Calculated properties

YPtAs (P63/mmc) was studied in rev-vdW-DF2, where its formation enthalpy equals -1.25 eV per atom.
Within HSE06 hybrid DFT, RhSbO4 (Cmmm) (temperature: 300) is found to have a κL along the highest-κL direction (BTE, HSE06, 300 K) of 83.27 W/m-K, an orientation-averaged phonon thermal conductivity at 300 K excluding phonon-isotope scattering (BTE with the HSE06 hybrid functional) of 57.72 W/m-K, a Γ_4ph/Γ_total of heat-carrying modes (300 K, BTE, HSE06) of 12.0 %, a HSE06 BTE mean free path Λ50 at 50% thermal conductivity accumulation at 300 K of 98.5 nm, a lattice thermal conductivity along the a axis at 300 K from the Boltzmann transport equation with HSE06 of 51.03 W/m-K and a BTE-calculated LTC along the b axis at 300 K using HSE06 of 37.47 W/m-K.
ZnY4S2 (Cmcm) was studied in r2SCAN meta-GGA, where its average volume per atom equals 24.2 A^3/atom.
Within HSE06 hybrid DFT, In2Ca2O5 (Pnma) is found to have a calculated minimum direct band gap of 2.71 eV, a calculated band gap in the presence of spin-orbit coupling of 2.71 eV, a ρ_calc of 5.06 g/cc and a formation energy with respect to competing phases of 55 meV per atom.
Within DFT (PBEsol), the (113) surface of BaAg3Al5 (Cmcm) is found to have a surface energy of 0.95 J/m2.
Within r2SCAN meta-GGA, Al2Ca3GeAs (Imm2) is found to have a formation enthalpy of -0.69 eV per atom.
CdBe2Se3 (Fdd2) was studied in derived from AMSET without the carriers' screening of phonons (r2SCAN's bands fitted to HSE06's, with spin-orbit coupling), and from the phonons' Boltzmann equation (r2SCAN+rVV10), where its dimensionless figure of merit at 900 K, optimised over electron concentration, with the phonon thermal conductivity scaled from 300 K equals 0.375.
NiCoSi4 (R-3m) (gap: HSE06) was studied in Meep, on r2SCAN, where its mask's best-focus shift between two pitches equals 5.3 nm and its contrast of the reticle's dense line/space pattern equals 93.5 %.